Relaxed structures from a DFT study of cleavage through a sheet of interstitial H in the (111) plane of Ge (Fd-3m); 3.58 H per nm² or 1 per 2 primitive cells of the plane, neutral cell, cut between atomic planes 2.46 Å apart

They can include metastable forms, forms that only their symmetry keeps from distorting, and reference structures, such as a clean host or a free molecule. Many lattices were held, and may come from another functional. Learned potentials proposed many of the starting structures, and made any amorphous part.

A periodic cell of the crystal with a sheet of the guest (20 Ge and 1 H atoms), relaxed in r2SCAN with its height free:
21
Lattice="4.017 0 0 0 6.9577 0 -2.0085 -1.1596 16.5088" pbc="T T T"
Ge 2.009 1.242 1.217
Ge 0 4.703 1.331
Ge 0 2.367 2.102
Ge 2.009 5.898 2.092
Ge 0 2.332 4.56
Ge 2.009 5.826 4.556
Ge 0 0.02 5.388
Ge 2.009 3.498 5.38
Ge 0 0.006 7.837
Ge 2.009 3.488 7.845
Ge 2.009 1.16 8.663
Ge 0 4.654 8.665
Ge 2.009 1.123 11.124
Ge 0 4.655 11.121
Ge 0 2.323 11.882
Ge 2.009 5.768 12.021
Ge 0 2.248 14.315
Ge 2.009 5.651 14.508
Ge 0 -0.072 15.246
Ge 2.009 3.08 15.405
H 2.009 1.491 15.925
